According to PBEsol, Zr7Pb3C4H4 (R-3m) has a density of 8.26 g/cm³, an energy above competing phases of 33 meV/atom and a states at Fermi level of 0.21 per eV per atom.

According to r2SCAN+rVV10, trigonal PdNiSb2 (P-3m1) has a density of 9.09 g/cm³, an energy above competing phases of 0 meV/atom, a cohesive energy of 4.06 eV/atom and a states at Fermi level of 0.39 per eV per atom.

According to r2SCAN+rVV10, hexagonal Nb3SeS4 (P-6m2) has a density of 5.33 g/cm³, an energy above competing phases of 115 meV/atom, a cohesive energy of 5.56 eV/atom and a states at Fermi level of 0.30 per eV per atom.

According to r²SCAN, rhombohedral NiBa3O4 (R-3c) has a density of 6.02 g/cm³, an energy above competing phases of 40 meV/atom and a cohesive energy of 5.14 eV/atom.